{"compound": "Ta₄Pt₅Pd", "space_group": "#123", "system": "+3% uniaxial strain along [100]", "method": "HISS+SOC", "density of states within about 0.2 eV of the Fermi level [states/eV per atom]": 0.503}
{"compound": "La2YNi9", "space_group": "R-3m", "system": "+3.38% shear strain between [0001] and [1-100]", "method": "PET-OMat-S (machine-learned potential)", "energy relative to the unstrained cell [meV/atom]": 2.350, "shear stress [GPa]": 1.495}